First-principles data

## metallic silver (Fm-3m, cubic), (111) facet
DFT (r2SCAN) results
work function: 4.41 eV
experimental value: work function = 4.5 eV (single crystal, (111) face, 298 K, UPS secondary electron cutoff)

## Pd3MnMg2Te3 (Imm2, orthorhombic)
DFT (r2SCAN) results
B0: 86 GPa

## AlGaIn2SiTe4 (P1, triclinic), temperature: 600, bands: hse06, carriers: holes, doping: 19
perturbation theory (r²SCAN) results
ε_inf specified in the AMSET settings: 9.4

## IrAlMgS4 (Imma, orthorhombic), temperature: 300
Boltzmann equation in PET-MAD, on a structure that the potential relaxed and DFT didn't results
coherence fraction κC/κL at room temperature (MLIP, BTE): 1.59 %
relative weight of the four-phonon channel in the scattering of phonons that carry heat, from MLIP-based Boltzmann transport at room temperature: 3.5 %
Λ50 at room temperature (phonon BTE, MLIP): 122.2 nm
κL along a at room temperature (MLIP, BTE): 18.62 W/m-K
phononic thermal conductivity κph parallel to the crystallographic b axis at room temperature from the BTE with a machine learning potential (MLP): 11.52 W/m-K
MLIP-based BTE lattice thermal conductivity along c at room temperature: 14.24 W/m-K

## SnAuHf (F-43m, cubic)
DFT (r2SCAN) results
shear modulus of elasticity: 25 GPa
E-modulus: 69 GPa

## PdSiS (P213)
G0W0 from r²SCAN, with spin-orbit coupling where it matters, at 300 K results
G0W0 electron density-of-states effective mass: 4.10 m_0

## hafnium(II) chloride (P6_3/mmc, hexagonal)
r²SCAN+D4 results
magnetization M: 0.00 μ_B/atom

## Ge3Si2O25P6 (P-31c, trigonal)
Boltzmann equation in r²SCAN results
wave-like tunneling fraction of the lattice thermal conductivity at room temperature from the Boltzmann transport equation with r2SCAN: 33.28 %
average frequency-normalised phonon linewidth at room temperature (Boltzmann transport, r2SCAN): 2.70 %
average κL (r2SCAN, 300 K): 2.47 W/m-K

## Tc2ScSiC (Cmcm, orthorhombic), (111) facet
DFT (r2SCAN) results
specific surface energy: 2.06 J/m²

## Cs2TlCdGaTe4 (P212121)
hybrid DFT (HSE06) results
calculated minimum vertical gap between the valence and conduction bands: 2.19 eV
crystal density: 5.17 g/cm^3
energy above the lowest-energy combination of other phases: 11 meV per atom

## Al2SrAs2 (P6_3/mmc, hexagonal), (20-21) facet
DFT (r2SCAN) results
remark: may be polar
specific surface energy: 0.82 J/m²

## K2CsP (Fm-3m, cubic)
HSE06 with spin-orbit coupling where it matters, averaged at 300 K results
⟨mh*⟩ (HSE06): 1.27 m_0

## In3Se4 (Fd-3m, cubic)
DFT (r2SCAN) results
E_form: -0.62 eV per atom

## Ca4SnTe5 (I4/mmm)
r²SCAN+rVV10 results
magnetization M: 0.00 μ_B/atom

## Na2(H2O2)(PF6)2 (P-1)
r²SCAN+rVV10 results
crystal density: 2.71 g/cm^3
energy above the lowest-energy combination of other phases: 71 meV per atom
cohesive energy of the solid: 4.01 eV per atom

## β-Ga2Se3 (Cc)
Boltzmann equation in r²SCAN results
wave-like tunneling fraction of the lattice thermal conductivity at room temperature from the Boltzmann transport equation with r2SCAN: 1.59 %
κph anisotropy ratio (max/min, 300 K, r2SCAN-BTE): 1.45
κ_lat along the lowest-conductivity axis (T = 300 K, BTE, r²SCAN): 4.43 W/m-K
average frequency-normalised phonon linewidth at room temperature (Boltzmann transport, r2SCAN): 0.98 %
average κL (r2SCAN, 300 K): 5.3 W/m-K
experimental value: Ga2Se3 (sphalerite, F-43m): thermal conductivity = 0.51 W/(m K) (300 K, lattice part)